Computed values

crystal & space group & theory & max. phonon frequency [cm⁻¹] & mean vibrational frequency [cm⁻¹] & Debye temperature from the first moment of the phonon density of states [K] & largest phonon band gap [cm⁻¹] & E$_{ZPE}$ [meV atom⁻¹] & specific heat capacity at constant volume c$_{V}$ (T = 298 K) [J/g·K] \\
\hline
MgIn$_{6}$WO$_{12}$ & P$\bar{1}$ & r²SCAN+U & 698 & 335 & 643 & 48 & 62.4 & 0.360 \\